Simulation summary

LC-ωPBE-D3(BJ)/SMD//B3LYP-D4 with no outer waters predicts that [MoO$_4$]²⁻(aq) + C$_6$H$_6$O$_2$(aq) ⇌ [MoO$_3$(C$_6$H$_4$O$_2$)]²⁻(aq) + H$_2$O (ligand, in any protonation state: catecholate) (remark: not checked against measurements, and ωB97M-V/SMD's mean absolute error on binding constants is 8.1 log units) has a log K value for the reaction at 25 °C of 1.8.

DFT (r2SCAN) gives diffusion of interstitial He in tantalum(III) nitride (space group P$\bar{6}$m2) (at the highest-energy transition state for diffusion along [001], He coordinated by 3 Ta and 3 N) a lower vibrational energy ħω of He perpendicular to the migration path (host atoms fixed) of 97 meV and an energy ħω of the higher of the two He modes transverse to the diffusion path (frozen lattice) of 97 meV.

B2GP-PLYP-D3(BJ)//ωB97X-D3(BJ) gives gaseous Si2Cl6 (name: hexachlorodisilane (HCDS)) (remark: not checked against measurements) an adiabatic electron affinity EA_ad of 1.14 eV and a vertical electron detachment energy of the anion of 2.65 eV.

DFT (PBEsol) predicts that the band of the Si-H stretch of SiH bonded to three Si (one mode per cell) at the reacting site before the step Si-H* + HfCl4 → Si-HfCl3* + HCl on fully H-covered Si(111) surface (one terminal H per first-layer Si) (A$_{cell}$ = 1.2 nm²) (remark: not checked against measurements; rough, from few k-points) has an in-plane IR intensity per cell (x + y) of 0.0 km/mol.